## LiLaO2 (space group P4/mmm)
PBE+D3(BJ) results
remark: doubtful
mean electronic dielectric constant ε∞: 4.730
long-wavelength refractive index n∞ averaged over polarisation directions: 2.175